BeZnAl2As2Te2 [P-421m]
functional: r2SCAN
compression modulus: 63 GPa